Relaxed structures from a DFT study of these cases, among others:
- the reaction HF(g) → HF(surface, split or whole) on β-Si3N4(0001) with 6.0 OH and 6.0 NH per nm², after adsorbing 0.7 HF per nm²
- the removal of one surface atom as NH3(g) on β-Si3N4(0001) with 6.0 OH and 6.0 NH per nm², after adsorbing 0.7 HF per nm²
- the reaction HF(g) → HF(surface, split or whole) on β-Si3N4(0001) with 6.0 OH and 6.0 NH per nm², after adsorbing 1.3 HF per nm²
- the removal of one surface atom as NH3(g) on β-Si3N4(0001) with 6.0 OH and 6.0 NH per nm², after adsorbing 1.3 HF per nm²
- the reaction HF(g) → HF(surface, split or whole) on β-Si3N4(0001) with 6.0 OH and 6.0 NH per nm², after adsorbing 2.7 HF per nm²
- the removal of one surface atom as NH3(g) on β-Si3N4(0001) with 6.0 OH and 6.0 NH per nm², after adsorbing 2.7 HF per nm²
- the reaction HF(g) → HF(surface, split or whole) on β-Si3N4(0001) with 6.0 OH and 6.0 NH per nm², after adsorbing 4.0 HF per nm²
- the removal of one surface atom as NH3(g) on β-Si3N4(0001) with 6.0 OH and 6.0 NH per nm², after adsorbing 4.0 HF per nm²

They can include metastable forms and reference structures, such as a clean host or a free molecule. Learned potentials proposed many of the starting structures, and made any amorphous part.

The surface at one coverage (F8H44N60O9Si45), relaxed in r2SCAN+rVV10 with the first 60 atoms held:
166
Lattice="13.1581 0 0 -6.5791 11.3953 0 0 0 28" pbc="T T F"
H 10.907 0.976 2
H 6.859 1.361 2
H 1.971 1.461 2
H 4.328 4.775 2
H 0.28 5.159 2
H 8.55 5.26 2
H -2.251 8.573 2
H 6.859 8.958 2
H 1.971 9.058 2
H 4.546 1.866 2.36
H -0.657 2.727 2.36
H 9.269 3.005 2.359
H -2.033 5.664 2.36
H 5.922 6.525 2.36
H 2.689 6.803 2.359
H 4.546 9.463 2.36
H -0.657 10.323 2.36
H -3.89 10.602 2.359
N 8.772 0 3.197
Si 10.487 0.212 3.197
Si 7.731 1.379 3.197
Si 1.52 2.207 3.197
N -0.203 2.392 3.197
N 4.609 2.426 3.197
N 8.752 2.779 3.197
N 2.193 3.798 3.197
Si 3.908 4.011 3.197
Si 1.152 5.177 3.197
Si 8.099 6.006 3.197
N -1.97 6.225 3.197
N 6.376 6.191 3.197
N 2.173 6.577 3.197
N -4.386 7.597 3.197
Si -2.672 7.809 3.197
Si 7.731 8.975 3.197
Si 1.52 9.804 3.197
N -0.203 9.989 3.197
N 4.609 10.023 3.197
N -4.406 10.375 3.197
N 4.386 0 4.649
N 10.985 1.02 4.649
N 1.97 1.372 4.649
N 6.783 1.406 4.649
Si 5.059 1.591 4.649
Si -1.152 2.42 4.649
Si 9.251 3.586 4.649
N -2.193 3.799 4.649
N 4.406 4.818 4.649
N 0.203 5.205 4.649
N 8.549 5.171 4.649
Si -1.52 5.389 4.649
Si 5.427 6.218 4.649
Si 2.672 7.384 4.649
N 4.386 7.597 4.649
N -2.173 8.617 4.649
N 1.97 8.969 4.649
N 6.782 9.003 4.649
Si 5.059 9.188 4.649
Si -1.152 10.017 4.649
Si -3.908 11.183 4.649
N 8.765 0.01 6.132
Si 10.482 0.202 6.089
Si 7.735 1.396 6.1
Si 1.513 2.219 6.104
N -0.211 2.413 6.099
N 4.592 2.408 6.081
N 8.746 2.805 6.117
N 2.185 3.811 6.138
Si 3.902 4.006 6.092
Si 1.156 5.201 6.112
Si 8.091 6.015 6.105
N -1.976 6.205 6.091
N 6.37 6.209 6.1
N 2.161 6.617 6.105
N -4.386 7.605 6.136
Si -2.669 7.798 6.092
Si 7.742 8.993 6.106
Si 1.512 9.813 6.102
N -0.21 10.009 6.099
N 4.603 10.004 6.093
N -4.412 10.409 6.11
N 10.988 1.073 7.447
Si 5.059 1.584 7.515
N 4.419 4.864 7.45
Si -1.505 5.38 7.532
N -2.155 8.664 7.454
Si 5.088 9.164 7.518
N 1.971 1.409 7.572
N 6.773 1.432 7.55
Si -1.161 2.426 7.555
Si 9.236 3.611 7.582
N 0.203 5.221 7.569
N 8.556 5.203 7.566
Si 5.434 6.211 7.573
Si 2.673 7.412 7.571
N 1.989 9.015 7.569
N 6.791 9.007 7.56
Si -1.155 10.025 7.561
Si -3.921 11.207 7.581
N 4.384 0.023 7.68
N -2.199 3.819 7.676
N 4.396 7.614 7.678
H -2.748 8.465 8.25
H 10.464 0.823 8.276
H 3.882 4.614 8.273
F 4.545 2.453 8.75
F -1.995 6.239 8.785
F 4.622 10.023 8.794
N 2.178 6.529 8.931
N -4.436 10.324 8.949
Si 7.664 1.424 9.025
Si 1.51 2.22 9.03
N -0.202 2.33 8.986
N 8.704 2.797 9.036
Si 8.109 6 9.047
N 6.407 6.137 8.986
Si 1.537 9.835 9.025
N -0.174 9.971 8.979
Si 1.095 5.231 9.068
Si 7.673 8.991 9.062
N 8.65 0.046 9.255
N 2.036 3.813 9.29
N 8.645 7.595 9.285
H 9.537 0.193 9.732
H -0.579 2.967 9.689
H 2.772 6.681 9.737
H 6.019 6.686 9.75
H -0.526 10.621 9.679
H -3.65 7.707 9.796
H -4.066 10.685 9.819
H 2.836 3.907 9.91
H 11.951 0.839 10.056
O 6.511 1.468 10.206
O 2.074 1.366 10.319
O 8.745 5.159 10.305
O 2.073 9.01 10.328
O 0.117 5.348 10.356
H -0.779 8.338 10.36
O 6.687 9.004 10.359
Si 9.094 3.597 10.501
H 5.967 9.628 10.476
H -0.283 6.246 10.604
O 11.217 0.717 10.684
H 10.981 1.64 10.936
H 4.797 2.678 10.93
O 10.589 3.285 10.986
H 6.868 1.582 11.092
N -0.824 7.715 11.167
F 3.742 7.375 11.393
H -1.774 7.725 11.519
H 4.271 10.751 11.47
N 4.038 2.81 11.589
Si 3.028 8.783 11.588
Si 2.84 1.638 11.703
F 8.129 3.045 11.659
H -1.987 3.676 11.78
H -0.23 8.124 11.881
O 4.145 9.867 11.897
H -0.262 4.558 12.083
F 3.343 0.205 12.161
H 4.328 3.329 12.402
N -0.893 4.083 12.732
F 1.817 2.11 12.82
F 2.085 8.575 12.842
H -0.389 3.303 13.141
H -1.129 4.723 13.479
